Simulation summary

At the r2SCAN + SOC level, Ba3Bi2O6 (space group I4/mmm) (remark: The undoped crystal's own electrons and holes change the coefficient by 10 μV/K or more up to 10¹⁸ per cm³ at 600 K and up to 10¹⁹ at 900 K, and the second set's often at heavier doping and lower temperature too. Those values hang on the gap, and on giving electrons and holes the same relaxation time. r2SCAN usually makes a gap too narrow. HSE06 gives these bands a gap of 1.00 eV) shows a Seebeck coefficient S (undoped, DOS scattering, 300 K) of 1067 μV K⁻¹.

According to r2SCAN + SOC, TlLuTe2 (space group R-3m) (remark: The undoped crystal's own electrons and holes change the coefficient by 10 μV/K or more up to 10¹⁸ per cm³ at 900 K, and the second set's often at heavier doping and lower temperature too. Those values hang on the gap, and on giving electrons and holes the same relaxation time. r2SCAN usually makes a gap too narrow. HSE06 gives these bands a gap of 0.79 eV) has an intrinsic carrier density at 300 K of 8.1e+13 cm^-3.

According to r2SCAN with HSE06 band edges, the B self-interstitial in chalcopyrite CuBSe2 (at the allowed chemical potentials that minimize its formation energy) (remark: further charges may be stable) has a ΔE_f(q = +1) with the Fermi energy at the VBM of 2.26 eV, a ΔE_f(q = 0) with the Fermi energy at the VBM of 3.35 eV, a ΔE_f(q = -1) with the Fermi energy at the VBM of 4.42 eV, a ΔE_f(q = -2) with the Fermi energy at the VBM of 6.27 eV and a ΔE_f(q = -3) with the Fermi energy at the VBM of 8.35 eV.

According to r2SCAN with HSE06 band edges, Nb vacancy in GaNbO4 (space group C2/m) (in the growth that favours it most) (remark: further charges may be stable) has a ΔE_f(q = -3) with the Fermi energy at the VBM of 15.24 eV.